| Formula | Symmetry | System | Theory | Density of states within about 0.2 eV of the Fermi level [states/eV per atom] |
|---|---|---|---|---|
| TaVSi | Pnma | (001) surface, 11.8 Å film | HSE12s | 0.473 |
| LaTe2S | Cmcm | - | MS0 | 0.160 |
| WMo4Ge10 | Fmmm | (010) surface, 8.2 Å film | LDA | 0.716 |
| TiAuCuIn | F-43m | (110) surface plane, 6.8-Å-thick slab | r2SCAN | 0.893 |
| Ti2TaMn | P4/mmm | (110) surface plane, 4.2-Å-thick slab | HSE06 | 0.665 |
| NbW | Cmmm | (010) surface plane, 4.5-Å-thick slab | rMS-RPBEl | 1.193 |
| TiVGe | I4/mmm | (001) surface plane, 6.9-Å-thick slab | LDA | 0.860 |
| ThCr2Si2-type SrRh2As2 | - | (101) surface plane, 19.1-Å-thick slab | r2SCAN+SOC | 0.485 |